We ran RPBE on Ta diffusion along the coincidence interface of Mo(001) with TiN(001) (matched at 8:9 surface cells, rotated by 45°, TiN strained by -0.7% and -0.7%) (remark: the same calculation in r2SCAN missed its lab check; an idealized interface) and found that its energy change on segregation from the lowest-energy site in bulk Mo (negative if energetically favourable) is -0.36 eV.
We ran PBEsol on C diffusion along the Σ3 (110) twist grain boundary in bcc Mo (remark: the same calculation in r2SCAN missed its lab check) and found that its energy change on segregation from the lowest-energy site in bulk Mo (negative if energetically favourable) is -1.25 eV.
We ran RPBE on N diffusion along the coincidence interface of Mo(110) with bcc Ta(110) (matched at 9:8 surface cells, rotated by 19.5°, Ta strained by 1.1% and 1.1%) (remark: the same calculation in r2SCAN missed its lab check; an idealized interface; metastable, as the host can rebuild around the defect; the defect probably lies lower away from the interface; an atom of the conductor has entered the other material) and found that its energy change on segregation from the lowest-energy site in bulk Mo (negative if energetically favourable) is -1.91 eV.
When Ta diffusion along the coincidence interface of Mo(110) with β-Si3N4(0001) (matched at 15:2 surface cells, rotated by 19.5°, Si3N4 strained by 3.6% and 1.5%) is calculated with RPBE (remark: the same calculation in r2SCAN missed its lab check; an idealized interface), the energy change on segregation from the lowest-energy site in bulk Mo (negative if energetically favourable) is -0.36 eV.